{"formula": "SrCaPt6In4", "sg": "P6/mmm, hexagonal", "xc": "HISS", "remark": "doubtful", "electronic DOS in a window of about ±0.4 eV centered on the Fermi energy [states/eV per atom]": 0.181}
{"formula": "LaYIr2Zn", "sg": "Pmmn, orthorhombic", "case": "at 4.5 GPa", "xc": "BEEF-vdW", "electronic DOS in a window of about ±0.4 eV centered on the Fermi energy [states/eV per atom]": 0.578}
{"formula": "Mn13Co2", "sg": "C2/m", "case": "at 7.5 GPa", "xc": "DFT (PBEsol)", "remark": "doubtful", "electronic DOS in a window of about ±0.4 eV centered on the Fermi energy [states/eV per atom]": 1.381, "spin polarisation of the electronic states near the Fermi level [%]": 3.97, "max. atomic spin moment m_s [μ_B]": 0.979}
{"formula": "AgNCO", "sg": "Pm, monoclinic", "case": "0% unlike-species pairs, Pm ordering", "xc": "rVV10", "electronic DOS in a window of about ±0.4 eV centered on the Fermi energy [states/eV per atom]": 0.162, "total energy with respect to the P21/m-ordered phase [meV/atom]": 240.6}
{"formula": "copper zinc tin sulfide", "sg": "Ama2, orthorhombic", "case": "uniaxially strained by +2.4% along [100]", "xc": "r2SCAN meta-GGA", "electronic DOS in a window of about ±0.4 eV centered on the Fermi energy [states/eV per atom]": 0.283, "total energy per atom referenced to zero strain [meV/atom]": 2.000, "uniaxial tensile stress (negative in compression) [GPa]": 1.267}
{"formula": "Hf3ZrSe3Te5", "sg": "P3m1", "case": "at 1 GPa", "xc": "rev-vdW-DF2", "electronic DOS in a window of about ±0.4 eV centered on the Fermi energy [states/eV per atom]": 0.281}
{"formula": "ZrPt5Co2", "sg": "I4/mmm, tetragonal", "case": "AFM stacking of FM (100) layers", "xc": "r2SCAN meta-GGA", "electronic DOS in a window of about ±0.4 eV centered on the Fermi energy [states/eV per atom]": 0.529, "max. atomic spin moment m_s [μ_B]": 2.182, "ΔE vs. the FM-initialized calculation [meV per Co atom]": 70.67}
{"formula": "ZrTi3Se6Te2", "sg": "P3m1, trigonal", "xc": "rev-vdW-DF2", "electronic DOS in a window of about ±0.4 eV centered on the Fermi energy [states/eV per atom]": 0.413}
{"formula": "NiPdIn2", "sg": "Pmm2, orthorhombic", "case": "ε_biax = -0.5% in the (001) plane", "xc": "r2SCAN meta-GGA", "electronic DOS in a window of about ±0.4 eV centered on the Fermi energy [states/eV per atom]": 0.388, "total energy per atom referenced to zero strain [meV/atom]": 0.489, "average of the two in-plane principal stresses (tension taken as positive) [GPa]": -1.021}
{"formula": "Zr2VCo2Cu", "sg": "P-1, triclinic", "xc": "HSE06 hybrid DFT", "electronic DOS in a window of about ±0.4 eV centered on the Fermi energy [states/eV per atom]": 0.697}
{"formula": "Ti5SSe9", "sg": "P3m1, trigonal", "case": "using the Hf5SSe9 cell parameters", "xc": "DFT-LDA", "electronic DOS in a window of about ±0.4 eV centered on the Fermi energy [states/eV per atom]": 0.635}
{"formula": "Sn7Si2C3", "sg": "P3m1", "xc": "DFT (PBEsol)", "electronic DOS in a window of about ±0.4 eV centered on the Fermi energy [states/eV per atom]": 0.388}
{"formula": "NiAgB2F8", "sg": "P-3m1", "case": "on the lattice of PdAgB2F8", "xc": "r2SCAN meta-GGA", "electronic DOS in a window of about ±0.4 eV centered on the Fermi energy [states/eV per atom]": 0.324, "spin polarisation of the electronic states near the Fermi level [%]": -71.67, "max. atomic spin moment m_s [μ_B]": 1.333}
{"formula": "Y4In2O", "sg": "P2_1/m, monoclinic", "case": "ε_biax = -1% in the (001) plane", "xc": "DFT (PBEsol)", "electronic DOS in a window of about ±0.4 eV centered on the Fermi energy [states/eV per atom]": 0.722, "total energy per atom referenced to zero strain [meV/atom]": 1.515, "average of the two in-plane principal stresses (tension taken as positive) [GPa]": -0.891}
{"formula": "Ti5Al3C", "sg": "P6_3/mcm, hexagonal", "case": "using the Zr5Al3C cell parameters", "xc": "DFT (PBEsol)", "electronic DOS in a window of about ±0.4 eV centered on the Fermi energy [states/eV per atom]": 1.030}
{"formula": "RuSn2", "sg": "I4/mcm, tetragonal", "xc": "vdW-DF-cx", "electronic DOS in a window of about ±0.4 eV centered on the Fermi energy [states/eV per atom]": 0.683}